Task: estimate the r²SCAN ΔSCF on r²SCAN+rVV10 geometries result for an O atom (bonded to H and C, and to Si of the surface) of intact adsorbed EtOH on dehydrated amorphous SiO2 with strained, exposed Si sites and 1.4 free OH/nm² (θ = 0.69 nm⁻²) (remark: its lab check passed, but had no case like this; one small patch, and a learned potential made the glass; the surface is metastable, as it has a lower form).
Answer: core-level O 1s binding energy (from the vacuum level of the adsorbate-free surface, calibrated to one measured line) 541.19 eV, core-level O 1s binding-energy shift (relative to the substrate's own line) 3.02 eV, initial-state part of the O 1s shift (relative to the substrate's own line) 2.75 eV and final-state (screening) part of the O 1s shift (relative to the substrate's own line) 0.27 eV

Q: What does PBEsol ΔSCF on r²SCAN+rVV10 geometries give for a surface O atom (bonded to 4 Hf; 3.2 Å below the surface's top heavy atom; one of 2 alike) of amorphous HfO2 with a surface OH density of 6.7 nm⁻² (remark: its lab check passed, but had no case like this; one small patch, and a learned potential made the glass)?
A: The core-level O 1s binding energy (from the vacuum level, calibrated to one measured line) is 534.60 eV and the core-level O 1s binding-energy shift (relative to the substrate's own line) is 0.09 eV.

Q: What does HSE06 ΔSCF on r²SCAN+rVV10 geometries give for a surface O atom (bonded to 2 Al; 4.9 Å below the adsorbate-free surface's top heavy atom) beside reacted Hf(NEtMe)4 (turned into C12H33HfN4 (with H from the slab, on O)) on amorphous Al2O3 with a surface OH density of 7.2 nm⁻² (θ = 0.45 nm⁻²) (remark: its lab check passed, but had no case like this; one small patch, and a learned potential made the glass; the surface is metastable, as it has a lower form; other products may be lower)?
A: The core-level O 1s binding energy (from the vacuum level of the adsorbate-free surface, calibrated to one measured line) is 534.52 eV and the core-level O 1s binding-energy shift (relative to the substrate's own line) is -1.47 eV.